## monoclinic AlGa<sub>3</sub>PN<sub>2</sub>As in #6
PBEsol results
formation energy: -0.42 eV atom⁻¹

## cubic RuWNbTa in #216
HSE06 results
computed energy gap: 0.00 eV

## SnZnS2 in P63mc, sheet, 1 layer
HISS results
remark: doubtful
ionization energy: 4.74 eV

## tetragonal Co<sub>2</sub>RbSe<sub>2</sub> in #139
PBEsol+DMFT results
maximum long-time d-shell magnetic moment in the paramagnetic phase: 0.655 Bohr magnetons
largest instantaneous d-shell magnetic moment: 1.581 Bohr magnetons
quasiparticle mass enhancement 1/Z: 1.888

## hexagonal Ga<sub>3</sub>NiSc<sub>3</sub>Ge<sub>2</sub> (10-10) in #189, film thickness 5.7 Å
r2SCAN results
average DOS within approximately ±0.2 eV of the Fermi level: 0.349 states/eV per atom

## orthorhombic VSe<sub>5</sub> in #63, sheet, 1 monolayer
r2SCAN+rVV10 results
magnetization M: 0.17 μ_B/atom

## tetragonal Al<sub>4</sub>CuTi in #139
optB88-vdW results
average DOS within approximately ±0.4 eV of the Fermi level: 0.789 states/eV per atom

## trigonal ZrHf<sub>2</sub>C<sub>2</sub>N (10-10) in #164, film thickness 5.6 Å
HSE06 results
average DOS within approximately ±0.2 eV of the Fermi level: 0.373 states/eV per atom

## cubic uranium dodecaboride (001) in #225, film thickness 11.1 Å
HSE06 results
average DOS within approximately ±0.2 eV of the Fermi level: 0.177 states/eV per atom

## hexagonal TlY<sub>2</sub>CsSe<sub>4</sub> (11-20) in #187, film thickness 4.1 Å
HSE06 results
computed energy gap: 3.32 eV

## heterogenite-3R (HCoO<sub>2</sub>), (10-10) slab, film thickness 5.8 Å
PBEsol results
γ<sub>surf</sub>: 2.45 J m⁻²

## cubic TiScBa<sub>2</sub>O<sub>6</sub> in #225, neutral point defect H<sub>i</sub>, cell size N<sub>atoms</sub> = 30
r2SCAN results
average DOS within approximately ±0.4 eV of the Fermi level: 0.444 states/eV per atom
electron spin polarization in an energy window around E<sub>F</sub>: -44.89 %
total magnetization of the cell: 1.987 Bohr magnetons
maximum site-projected spin moment: 0.162 Bohr magnetons

## orthorhombic Mo<sub>6</sub>W<sub>5</sub>V in #71
HSE06 results
average DOS within approximately ±0.4 eV of the Fermi level: 0.361 states/eV per atom

## tetragonal ZrScN<sub>2</sub> (110) in #123, film thickness 11.3 Å
r2SCAN+SOC results
average DOS within approximately ±0.2 eV of the Fermi level: 0.276 states/eV per atom

## Ba3Au4Cu2 in C2/m, (010) surface, 9.2 Å film
HSE06 results
average DOS within approximately ±0.2 eV of the Fermi level: 0.286 states/eV per atom

## MgZnSi2N4 in I-4
PET-OMat-S+D3(BJ) (machine-learned potential) results
mixing energy relative to ZnSiN<sub>2</sub> and MgSiN<sub>2</sub> in the I-42d structure: -4.872 meV per atom

## NbPd3Zn2 in P4/mmm, Ta substituting for Nb, 1 in 4
PET-OMAD-S (machine-learned potential) results
substitution energy: -0.02 eV

## orthorhombic MoUC<sub>2</sub> (001) in #62, film thickness 11.0 Å
r2SCAN+SOC results
average DOS within approximately ±0.2 eV of the Fermi level: 1.205 states/eV per atom

## tetragonal Bi<sub>2</sub>Ag<sub>2</sub>Sr in #129
MACE-MPA-0 (machine-learned potential) results
softest optical mode frequency at q = 0 (negative if unstable): -32.67 cm⁻¹

## orthorhombic AlPtMo<sub>5</sub>Ti in #25
HSE12 results
remark: doubtful: the average over energy may be far from the value at the Fermi level itself, and can even change the other way
average DOS within approximately ±0.4 eV of the Fermi level: 0.628 states/eV per atom

## AuAg2In in I4/mmm
PET-OMat-S (machine-learned potential) results
softest optical mode frequency at q = 0 (negative if unstable): 63.75 cm⁻¹

## tetragonal NiCo<sub>2</sub>W (100) in #119, film thickness 3.5 Å
optPBE-vdW results
computed energy gap: 0.00 eV

## Ti3NiAl6 in Amm2
PBEsol results
remark: doubtful: the cell and its end members may not have kept one structure
mixing energy relative to Ti<sub>2</sub>Al<sub>3</sub> and Ni<sub>2</sub>Al<sub>3</sub> in the I4/mmm structure: 56.72 meV per atom

## monoclinic Sn<sub>2</sub>Pb<sub>6</sub>Te<sub>5</sub>S<sub>3</sub> in #8
LDA results
remark: doubtful: it includes the strain energy of another functional's geometry
formation energy: -0.43 eV atom⁻¹